Formula  Space group  Method  Result
CaYAu5Ga2  P4/mmm  r²SCAN  yttrium 4d occupation number per atom 1.9; yttrium 4d band centre (filled states only, Fermi level at zero) -2.71 eV; gold 5d occupation number per atom 9.7; gold 5d band centre (filled states only, Fermi level at zero) -4.93 eV; gallium 4s occupation number per atom 1.2; gallium 4s band centre (filled states only, Fermi level at zero) -7.67 eV
Nb2W3Mo  Imma  r²SCAN  N(E_F) 0.44 per eV per atom